Computed values

1. interstitial-type Si defect near the boundary of a SiO₂ layer on Si₃N₄, 6.6 Å into amorphous Si₃N₄ from interface 2, bonded to 4 N at charge +4 and to 1 H + 2 N + 1 Si at charge -2: HSE06 (remark: one site in one model; the glass itself may hold the carrier; includes a wider rearrangement of the stack; its rebonding leaves an atom further out short of a bond; the defect moves or rebonds away from this site; not converged with the cell's size; this method missed its lab check) ε(+4/+2) − E_VBM, a-Si₃N₄ 0.88 eV, depth of the (+4/+2) defect level below the conduction band edge of amorphous Si₃N₄ 3.56 eV, ε(+4/+2) − E_VBM, a-SiO₂ 3.23 eV, depth of the (+4/+2) defect level below the conduction band edge of amorphous SiO₂ 4.25 eV